Simulation summary

[r²SCAN+rVV10] Au1 Na5 Sb2 (#166): mass per unit volume = 4.30 g/cm³, decomposition energy (negative if stable) = 11 meV atom⁻¹, atomisation energy per atom = 2.41 eV atom⁻¹
[r²SCAN+U] Mn2Fe3Ti3O12 (P1): magnetic moment per atom = 0.00 μ_B/atom
[derived from G0W0@HSE06] Br1 F3 K2 Pd1 (#26): G0W0 correction to the HSE06 band gap = 2.25 eV
[r²SCAN+U] VSb2O6(OH) (P-1): mass per unit volume = 5.54 g/cm³, decomposition energy (negative if stable) = 51 meV atom⁻¹